Calculated properties

crystal  symmetry  system  measured  method  remark  result
Pm4Si3  I-43d  -  -  r²SCAN  -  average volume per atom 26.5 Å^3/atom
stannite CdCu2SiTe4  I-42m  (001) facet  -  r²SCAN  may be polar  surface energy 0.84 J/m^2
MgRh2Sn  Fm-3m  (221) facet  -  r²SCAN  -  E_vac − E_F 4.16 eV
BeN4Si2Zn  Pc  (010) facet  -  r²SCAN  -  IP 5.81 eV
wurtzite gallium phosphide  -  -  GaP (F-43m): cohesive energy 165.6 kcal/mol (298 K); GaP (cubic -43m, F-43m): density 4130 kg/m³, or 4.13 g/cm³  r2SCAN+rVV10  -  D_calc 4.16 g/cm³; energy above the lowest-energy combination of other phases 10 meV per atom; cohesive energy (E_coh) 3.79 eV per atom
GeH6K2O6  R-3  -  -  the RPA on the volume (on r2SCAN's orbitals)  -  V_0 (RPA) 9.75 Å^3/atom
CdBeS2  I-42d  -  -  an optimally tuned hybrid (PBE-based, with a spin-orbit correction)  -  calculated difference between the minimum direct gap and the fundamental gap with the optimally tuned hybrid functional 0.00 eV
Co3Fe2Si  Cmmm  -  -  r²SCAN  -  compression modulus 209 GPa
La3O6Y  R-3  -  -  HSE06  -  calculated E_gap 5.38 eV
cubic lithium zinc antimonide  -  -  LiZnSb (GaGeLi type, P63mc): density 5.222 g/cm³  r2SCANh  -  calculated E_g^dir 1.72 eV; D_calc 5.05 g/cm³; energy above the lowest-energy combination of other phases -49 meV per atom
Ca2IN  P63/mmc  (0001) facet  -  r²SCAN  may be polar  surface energy 1.14 J/m^2
V3C2  Immm  -  -  r²SCAN  -  formation enthalpy -0.59 eV per atom
As2Ba2Ca2O  I4/mmm  -  -  r²SCAN  -  D_calc 4.58 g/cm³; energy above the lowest-energy combination of other phases -63 meV per atom; cohesive energy (E_coh) 4.37 eV per atom
CuO12V5  C2  -  -  r2SCAN+U  -  D_calc 3.56 g/cm³; energy above the lowest-energy combination of other phases 23 meV per atom
GeO6V2  P-1  -  -  r2SCAN+U  -  D_calc 4.83 g/cm³; energy above the lowest-energy combination of other phases 58 meV per atom
TiAsTe  Immm  -  -  revTPSS  -  compression modulus 90 GPa